First-principles data

Calculations on K₈Na₃Tl₁₃ (R3̄m, No. 166) with DFT-HSE06 (remark: doubtful: the average over energy may be far from the value at the Fermi level itself, and can even change the other way) yield an electronic density of states near the Fermi level (within about 0.4 eV) of 0.389 states/eV per atom.
Calculations on Sc substituting for Sr in SrLaCu2As2 (P-3m1) (1 in 4) with DFT-PBEsol yield an electronic density of states near the Fermi level (within about 0.4 eV) of 0.471 states/eV per atom.
Calculations on CaPt₂ZnSi (P4/nmm, No. 129) with DFT-PBEsol yield an electronic density of states near the Fermi level (within about 0.4 eV) of 0.467 states/eV per atom.
Calculations on Ta2CrFe3 (R-3m) with rMS-RPBEl yield an electronic density of states near the Fermi level (within about 0.4 eV) of 1.106 states/eV per atom, a spin polarisation of the electronic states near the Fermi level of 12.32 % and a maximum local spin moment of 1.777 μB.
With DFT-HSE06, we obtain for a silver-on-indium substitution in Mg₇In (C2/m, No. 12) (substituted fraction x = 1/4) an electronic density of states near the Fermi level (within about 0.4 eV) of 0.361 states/eV per atom.
With BEEF-vdW, we obtain for the neutral nitrogen interstitial in La₂Zn₄InGa₃ (P4̄m2, No. 115) (30-site supercell) an electronic density of states near the Fermi level (within about 0.4 eV) of 0.333 states/eV per atom.
With DFT-r2SCAN, we obtain for Ca₂Ag₅Zn₂ (P4/mmm, No. 123) an electronic density of states near the Fermi level (within about 0.4 eV) of 0.367 states/eV per atom.
Calculations on Au₅Ni₄ (I4/mmm, No. 139) with DFT-r2SCAN yield an electronic density of states near the Fermi level (within about 0.4 eV) of 0.964 states/eV per atom, a spin polarisation of the electronic states near the Fermi level of -63.65 % and a maximum local spin moment of 0.567 μB.
With r²SCAN+rVV10+SOC, we obtain for CoGa₅ (I4/mcm, No. 140) an electronic density of states near the Fermi level (within about 0.4 eV) of 0.325 states/eV per atom.
Calculations on In substituting for Si in Nb5Si3 (P63/mcm) (1 in 12) with HSE12s (remark: doubtful: the average over energy may be far from the value at the Fermi level itself, and can even change the other way) yield an electronic density of states near the Fermi level (within about 0.4 eV) of 0.434 states/eV per atom.
Calculations on a copper-on-platinum substitution (site 2 of 4) in Zr₂NbPt₉ (P4/mmm, No. 123) (substituted fraction x = 1/18) with DFT-HSE06 (remark: doubtful: the average over energy may be far from the value at the Fermi level itself, and can even change the other way) yield an electronic density of states near the Fermi level (within about 0.4 eV) of 0.583 states/eV per atom.
Calculations on a copper-on-platinum substitution (next to 2 Ga, 8 Pt and 2 Y) in YPt₆Ga (P4/mmm, No. 123) (substituted fraction x = 1/24) with DFT-HSE06 yield an electronic density of states near the Fermi level (within about 0.4 eV) of 0.403 states/eV per atom.